According to r2SCAN+rVV10, C₆H₃KN₂O₄ (space group Cc) has an average Bader volume per K atom of 21.4 Å3, an average Bader volume per C atom of 7.3 Å3, an average Bader volume per O atom of 16.8 Å3, an average Bader volume per N atom of 16.6 Å3 and an average Bader volume per H atom of 4.3 Å3.
At the DFT-r2SCAN level, Ca2LaPd9 (space group R-3m) shows an average Bader volume per Ca atom of 13.4 Å3, an average Bader volume per La atom of 21.2 Å3 and an average Bader volume per Pd atom of 19.4 Å3.